DFT results

| formula | case | method | remark | E_f(vacancy) (vs. O2 at 0 K, uncorrected) [eV] |
|---|---|---|---|---|
| a shorted capacitor of polar (Pca21) Hf0.5Zr0.5O2 (001) between Rh(110) electrodes | 8 cation planes thick, ordered alloy, fcc Rh strained to fit the film, abrupt single-domain model, polarization counted from cubic fluorite, polarized from bottom to top, with one O vacancy in the outermost layer at the bottom interface, one per 79 Å², neutral cell | PBEsol on r2SCAN+rVV10 geometries | not checked against measurements | 3.29 |
| a shorted capacitor of polar (Pca21) Hf0.5Zr0.5O2 (001) between Mo(110) electrodes | 8 cation planes thick, ordered alloy, bcc Mo strained to fit the film, abrupt single-domain model, polarization counted from cubic fluorite, polarized from bottom to top, with one O vacancy between cation planes 5 and 6 from the bottom, on a site that is threefold in the bulk, one per 79 Å², neutral cell | RPBE on r2SCAN+rVV10 geometries | not checked against measurements; the defect is spread over several sites | 5.53 |
| ferroelectric Pca2_1 Hf0.5Zr0.5O2(001) film sandwiched between Ti-terminated TiN(111) electrodes under short-circuit conditions | 8 cation planes thick, ordered alloy, rock-salt TiN strained to fit the film, abrupt single-domain model, polarization counted from cubic fluorite, polarized from bottom to top, with one O vacancy between cation planes 1 and 2 from the bottom, on a site that is fourfold in the bulk, one per 79 Å², neutral cell | RPBE on r2SCAN+rVV10 geometries | not checked against measurements; the film became distorted at an interface | 5.29 |
| shorted FeCAP made of (111)-oriented Pca21 Hf0.5Zr0.5O2 and Ru(0001) electrodes | 6 cation planes thick, ordered alloy, hcp Ru strained to fit the film, abrupt single-domain model, polarization counted from cubic fluorite, polarized from bottom to top, with one O vacancy just under cation plane 3 from the bottom (by its place in the cubic fluorite), on a site that is threefold in the bulk, one per 45 Å², neutral cell | PBEsol with a finer k-mesh on r2SCAN+rVV10 geometries | not checked against measurements; includes a change in the film far from the defect | 6.00 |